Simulation summary

When Li6 Nb1 Ta1 Te8 (P-4m2, no. 115) is calculated with r2SCAN, the bulk modulus is 8 GPa.
When O6 Sc2 W1 (P4_2/mnm, no. 136) is calculated with HSE06, the theoretical least direct gap is 3.95 eV.